When PdSnSe₄ in P2/m is calculated with r²SCAN+rVV10, the mean net atomic charge of Pd from Bader analysis is 0.32 e, the mean net atomic charge of Sn from Bader analysis is 1.34 e and the mean net atomic charge of Se from Bader analysis is -0.41 e. We ran r2SCAN on Cu₅O₂(PO₄)₂ in P-1 and found that its me* at 7° from b is 6.7 m_0 and its electron mass in a direction 8° away from the perpendicular to the b–c plane is 11 m_0. We ran r2SCAN on Y₃Mg₂Ru in Cmmm and found that its E_form is -0.22 eV atom⁻¹. We ran r2SCAN on Ti₂IrPtCu₂In₂ in P-4m2 and found that its λ at the reflectance dip is 480 nm and its reflectivity at the dip wavelength is 41 %. We ran r²SCAN+rVV10 on Y₄PBr₆ in Pbam and found that its volume is 32.1 Å3/atom. We ran r²SCAN+rVV10 on Sr₄SiP₄ in P4₂/nmc and found that its ΔE_hull is 34 meV/atom, its E_coh is 4.17 eV atom⁻¹ and its crystal density is 3.49 g/cm3. We ran r²SCAN+U on TlMnF4 in C2/c and found that its effective density of states in the valence band at 300 K is 1.7e+20 cm⁻³, its separation of the two highest valence bands in the VBM spin channel is 0.47 eV and its ΔE to VB top of opposite spin is 0.77 eV. We ran r2SCAN on SrPd₈Zn₄ in I4/mmm and found that its density of states at the Fermi energy is 0.32 per eV per atom. We ran r2SCAN on MgCu6Si2 in P4/mmm and found that its closest Si–Si contact distance is 2.30 angstrom, its minimum Cu–Si interatomic distance is 2.31 angstrom, its closest Cu–Cu contact distance is 2.49 angstrom and its minimum Mg–Si interatomic distance is 3.03 angstrom. We ran r²SCAN+rVV10 on C₁₂H₁₆CoN₆O₂S₂ in P-1 and found that its ΔE_hull is 208 meV/atom, its E_coh is 4.66 eV atom⁻¹ and its crystal density is 1.64 g/cm3. When LaAg₃ in Pmmn is calculated with r2SCAN, the PDOS(EF) of lanthanum 5d orbitals per eV per atom of La is 0.97, the PDOS(EF) of lanthanum 4f orbitals per eV per atom of La is 0.097 and the PDOS(EF) of silver 4d orbitals per eV per atom of Ag is 0.036. When Ba₆PtRu₂O₁₂Cl₂ in P-3m1 is calculated with r2SCAN, the shear elastic modulus is 23.9 GPa, the Young modulus is 63.1 GPa, the Poisson ratio is 0.32, the crystal density is 5.54 g/cm3, the B is 59.3 GPa and the universal anisotropic index is 1.5. We ran r2SCAN on Zr₂Nb₄In₃C₃ in C2/c and found that its Vzz(Zr) is 3.64 ×10²¹ V/m², its electric field gradient asymmetry η at the zirconium nucleus is 0.40, its absolute value of eQV_zz/h at the zirconium nucleus is 15.5 MHz and its highest pure quadrupole resonance frequency of zirconium is 4.51 MHz. We ran r2SCAN on MgRh5Ga4 in P4/mmm and found that its mean interband ε″ (800–2500 nm) is 23. When Li₂BaNpF₈ in C2 is calculated with r2SCAN, the E_form is -3.77 eV atom⁻¹. We ran HSE06 on Ba₉Ca₃La₄Fe₈O₃₀ in P1 and found that its calculated E_gap is 3.78 eV. When Rb₃Ca₂UTe₆ in C2/m is calculated with r²SCAN+rVV10, the conduction-band density-of-states effective mass is 6.9 m_0, the 300 K effective density of conduction-band states NC is 4.5e+20 cm⁻³, the separation between the lowest conduction band and the next one of the same spin is 0.00 eV, the hole eff. mass is 4.2 m_0, the valence-band density-of-states effective mass is 7.2 m_0 and the effective density of states in the valence band at 300 K is 4.8e+20 cm⁻³. When V3Co3Ga2 in R3m is calculated with r2SCAN, the magnetic moment per atom is 0.00 Bohr magnetons per atom. When La₂Co₂Zn in C2/c is calculated with r2SCAN, the mean net atomic charge of La from Bader analysis is 1.10 e, the mean net atomic charge of Co from Bader analysis is -0.83 e and the mean net atomic charge of Zn from Bader analysis is -0.53 e. We ran r2SCAN on Ti₂Pt₂Cu₂ZnAl in P-4m2 and found that its bulk elastic modulus is 177 GPa. When MnSbSe in P21/c is calculated with r2SCAN, the per-atom electron population of the occupied Mn(3d) states is 5.4, the EF-referenced center of mass of the occupied Mn 3d partial DOS is -3.71 eV, the per-atom electron population of the occupied Sb(5s) states is 1.8, the EF-referenced center of mass of the occupied Sb 5s partial DOS is -9.34 eV, the per-atom electron population of the occupied Sb(5p) states is 3.4 and the EF-referenced center of mass of the occupied Sb 5p partial DOS is -3.08 eV. When LaNiSi in I4₁md is calculated with r2SCAN, the density of states at the Fermi energy is 0.81 per eV per atom. We ran r2SCAN on La₃Rh₄Bi₂Sb₂ in P-3m1 and found that its PDOS(EF) of antimony 5p orbitals per eV per atom of Sb is 0.32. When SbSe₂ in P-3m1 is calculated with r²SCAN+rVV10, the density of states at the Fermi energy is 0.52 per eV per atom.